Computed values

Compound & Space group & Functional & Remark & ΔE$_{mix}$ vs. R$\bar{3}$m Mg$_{2}$Pt$_{3}$Si and R$\bar{3}$m Zn$_{2}$Pt$_{3}$Si [meV atom⁻¹] \\
\hline
MgZn$_{3}$Pt$_{6}$Si$_{2}$ & R3m, No. 160 & rev-vdW-DF2 & doubtful: it includes the strain energy of another functional's geometry & -5.580 \\
Mg3ZnPt6Si2 & R3m & r2SCAN meta-GGA & doubtful: the cell and its end members may not have kept one structure & -7.054 \\